Q: What does transition-state theory with Eckart tunneling on ωB97M-V//ωB97X-D3(BJ) give for the gas-phase reaction WCl₂F₄ + HCl → WCl₃F₃ + HF (remark: this method missed its lab check on rates)?
A: The common logarithm of the limiting high-pressure reaction probability per collision at 100 °C is -18.6, the common logarithm of the limiting high-pressure reaction probability per collision at 200 °C is -15.5, the common logarithm of the limiting high-pressure reaction probability per collision at 300 °C is -13.5 and the common logarithm of the limiting high-pressure reaction probability per collision at 400 °C is -12.0.

Task: estimate the transition-state theory with Eckart tunneling on ωB97M-V//ωB97X-D3(BJ) result for the gas-phase protolysis GeH4 + (CH3)2NNH2 → GeH3NHN(CH3)2 + H2 (remark: this method missed its lab check on rates).
Answer: common logarithm of the limiting high-pressure reaction probability per collision at 100 °C -32.1, common logarithm of the limiting high-pressure reaction probability per collision at 200 °C -26.3, common logarithm of the limiting high-pressure reaction probability per collision at 300 °C -22.5 and common logarithm of the limiting high-pressure reaction probability per collision at 400 °C -19.7